[r2SCAN meta-GGA] Zn3MnS4 in Pmn21: Mn-site Vzz = 5.42 ×10²¹ V/m², Mn quadrupolar asymmetry parameter ηQ = 0.02, magnitude of the Mn quadrupole coupling constant = 43.3 MHz, highest pure quadrupole resonance frequency of manganese = 13.0 MHz